First-principles data

According to DFT-r2SCAN, Ta3In2Te6 [R32] has a volume of 28.9 Å³/atom.
According to AM05, La2PdNiSb2 [P-6m2] has a volume of 23.8 Å³/atom.